Calculated properties

When CdPtNiZn (space group I-4m2) is calculated with PET-OMat-S (machine-learned potential), the VRH shear modulus G is 40.07 GPa, the Hill-averaged Young's modulus is 109.7 GPa, the C11 is 168.5 GPa, the C12 is 120.7 GPa, the C13 is 124.2 GPa and the C33 is 180.3 GPa.
We ran GGA-PBEsol on tetragonal BeCd3Te4 (space group I-42m, #121) and found that its VRH shear modulus G is 18.23 GPa, its Hill-averaged Young's modulus is 48.27 GPa, its C11 is 61.79 GPa, its C12 is 37.82 GPa and its C13 is 37.74 GPa.
We ran PET-OMAD-S (machine-learned potential) on tetragonal Al2Ir (space group P4/mmm, #123) and found that its VRH shear modulus G is 76.34 GPa, its Hill-averaged Young's modulus is 195.7 GPa, its Γ-point frequency of the computational cell's topmost phonon branch is 463.4 cm-1, its ν_VRH is 0.282, its polycrystalline P-wave velocity is 5.578 km/s and its isotropic aggregate V_S is 3.074 km/s.
When Sc4InC2S (space group P-6m2) is calculated with PET-MAD-S 1.6 (machine-learned potential), the VRH shear modulus G is 66.60 GPa, the Hill-averaged Young's modulus is 159.1 GPa, the C11 is 186.5 GPa, the C12 is 42.87 GPa, the C13 is 33.76 GPa and the C33 is 188.2 GPa.